DFT results

We ran r2SCAN+rVV10 on SrNi2Al (R-3m) and found that its density of states within about 0.2 eV of the Fermi level is 0.558 states/eV per atom and its mean Fermi velocity is 4.251 10⁵ m/s.

We ran HISS on IrAgCuAl (F-43m) and found that its bulk modulus is 178 GPa.